First-principles data

| Crystal | Symmetry | System | Method | Remark | Result |
|---|---|---|---|---|---|
| ThPtSn | F-43m | - | HSE | - | theoretical minimum direct band gap 1.24 eV; bandgap calculated with spin–orbit coupling (SOC) 0.95 eV |
| tetragonal ordered In0.5Al0.5Sb | I-42d, #122 | - | r2SCAN+rVV10 | - | shear modulus G 27 GPa; Young's modulus (Y) 69 GPa |
| SrCaI4 | P2/c | - | r2SCAN+rVV10 | - | volume 43.2 Å³ per atom |
| In8Al4SbAs11 | Cm | - | r2SCAN+rVV10 | - | volume 26.6 Å³ per atom |
| tetragonal magnesium nickel platinum oxide (Mg5NiPt2O8) | P4/mmm, #123 | - | r2SCAN+U | - | crystal density 6.60 g cm⁻³; formation energy with respect to competing phases 346 meV/atom; density of states at the Fermi energy 0.24 per eV per atom |
| monoclinic Ag6Mg3P4S16 | Pc, #7 | ion: Mn2+ | r2SCAN+U, scaled to measurement | - | Mn²⁺ emission energy (r2SCAN+U) 1.78 eV |
| Pb2InTe2Br | P21/m | - | r2SCAN+rVV10 | - | K0 25 GPa |
| monoclinic NaAgAl2(CO3)2(OH)4 | C2/m, #12 | - | r2SCAN+rVV10 | - | EST(h⁺) 0.92 eV; position of the hole polaron level relative to the valence band edge 2.13 eV |
| tetragonal potassium hafnium nitride (KHf2N3) | I4/mmm, #139 | - | GLLB-SC | - | theoretical Eg,dir − Eg (GLLB-SC) 0.00 eV |
| monoclinic barium lanthanum tantalum oxide (Ba2LaTaO6) | P21/c, #14 | (010) facet | r²SCAN | on (010), next to Ba, La and O | r2SCAN H2* dissociation barrier 0.08 eV; r²SCAN transition state energy for dissociative chemisorption of H2 -0.05 eV |
| orthorhombic dicalcium aluminosilicate | P212121, #19 | - | an estimate of Ce³⁺'s light (r2SCAN+U ΔSCF and a learned potential's force constants) | - | predicted Stokes shift ΔS of the Ce³⁺ activator 0.30 eV; estimated bandwidth of each component of the Ce³⁺ emission doublet at 300 K 225 meV |
| tetragonal ordered Mg0.5Zn0.5SnAs2 | I-4, #82 | Se_As center | the study of a defect (r2SCAN+rVV10, against HSE06's band edges) | - | defect formation enthalpy at mid-gap EF under the growth conditions most favourable to the defect 0.96 eV |
| BeCrV5B7As2O32 | P2 | - | G0W0@r2SCAN | - | theoretical G₀W₀ gap 4.41 eV |
| tetragonal nickel aluminum telluride (Ni13Al2Te5) | I4/m, #87 | - | r²SCAN | - | K0 31 GPa |
| (101)-oriented monoclinic LiAl5Sb4Te2 surface | C2, #5 | - | r2SCAN+rVV10 | - | IP 5.20 eV |
| cubic nickel gallium nitride (Ni3GaN) | Pm-3m, #221 | - | r²SCAN | - | E_form -0.17 eV per atom |
| tetragonal lithium indium aluminum telluride (Li3In2AlTe6) | I-42d, #122 | - | r2SCAN+rVV10 | - | E_form -0.77 eV per atom |
| MgZn2Be3S6 | Pc | - | r²SCAN | - | crystal density 3.00 g cm⁻³; formation energy with respect to competing phases 39 meV/atom; cohesive energy per atom 3.99 eV per atom |
| tetragonal Sr16BeCr7W8O48 | I4/m, #87 | - | r2SCAN+U | - | magnetic moment per atom 0.10 μB per atom |
| cubic Ca8Pa7TeF48 | Fm-3m, #225 | - | GGA-PBEsol | - | volume 21.6 Å³ per atom |
| orthorhombic palladium chromium oxide (PdCrO4) | Cmmm, #65 | - | r²SCAN | - | shear modulus G 98 GPa; Young's modulus (Y) 260 GPa |
| rhombohedral calcium lead selenide (Ca3Pb4Se7) | R3, #146 | - | r2SCAN+rVV10, without spin-orbit coupling, averaged at 300 K, over all directions | - | average hole effective mass 0.54 m₀ |
| monoclinic RbCuGaSb2O8 | Pm, #6 | - | r²SCAN | - | Wulff area ratio A_{hkl}/A_total for the dominant form 51 % |
| triclinic palladium tungsten oxide (PdW8O23) | P1, #1 | - | HSE | - | theoretical energy band gap 0.45 eV |